First-principles data

[LDA] Cs2IrF6 (space group Fm-3m), neutral native F interstitial (F_i), 36-atom cell: density of states within about 0.4 eV of the Fermi level = 0.598 states/eV per atom, spin polarisation near the Fermi level = -52.38 %, net spin moment of the cell = 4.995 μB, largest spin moment on one atom = 0.782 μB
[MS1] Au7Ag3 (space group C2/m), Cd substituting for Ag (next to 2 Ag and 10 Au), 16.7% Cd (remark: doubtful: the k-mesh, or the interpolation on it, may be too coarse): density of states within about 0.4 eV of the Fermi level = 0.263 states/eV per atom
[rMS-RPBEl] Ba3ZrRu2O9 (space group P63/mmc), Cl-for-O substitution (Cl_O) (next to 2 Ru), 1 in 18: density of states within about 0.4 eV of the Fermi level = 0.415 states/eV per atom
[OFR2] CaNb2Ru3 (space group P4/mmm): density of states within about 0.4 eV of the Fermi level = 0.629 states/eV per atom
[PBEsol] Ge6C (space group R3m), neutral Ge vacancy (V_Ge) (site 8 of 12), 42-atom cell: density of states within about 0.4 eV of the Fermi level = 0.194 states/eV per atom
[PBEsol] FeNi6Ge (space group P4/mmm), Mn-for-Fe substitution (Mn_Fe), 1 in 4: density of states within about 0.4 eV of the Fermi level = 0.838 states/eV per atom, spin polarisation near the Fermi level = -21.30 %, net spin moment of the cell = 20.71 μB, largest spin moment on one atom = 3.065 μB
[PBEsol] Ir4SeO7 (space group P1), middle pair: density of states within about 0.4 eV of the Fermi level = 0.498 states/eV per atom, interaction energy of the pair (negative for attraction) = -0.834 eV
[HSE06] Ti3Ni4 (space group R-3), Ta substituting for Ti, 1 in 12: density of states within about 0.4 eV of the Fermi level = 0.479 states/eV per atom
[HSE06] YAg2Si2 (space group I4/mmm), Sr-for-Y substitution (Sr_Y), 1 in 5: density of states within about 0.4 eV of the Fermi level = 0.197 states/eV per atom
[LDA] Ti3Zn2O (space group P4132): density of states within about 0.4 eV of the Fermi level = 0.843 states/eV per atom
[LDA] ScZr4Se8 (space group R-3m), neutral Se vacancy (V_Se) (4-fold site), 26-atom cell: density of states within about 0.4 eV of the Fermi level = 0.490 states/eV per atom
[optB88-vdW] RuNiCu8Al2 (space group P3m1): density of states within about 0.4 eV of the Fermi level = 0.543 states/eV per atom